First-principles data

Formula, System, Method, Remark, Energy relative to AbBcA BaCcB stacking [meV per unit cell], Interlayer spacing between the facing atomic planes [Å]
a bilayer of α-In2Se3 (fourfold side up) on α-In2Se3 (fourfold side down) in AbBcA AcBbA stacking, "sites lettered from the bottom, anions in capitals", rev-vdW-DF2, "not checked against measurements; a layer's own planes slip at some shifts, so it may keep its form only by symmetry; sensitive to the choice of valence shells", 109.61, 3.782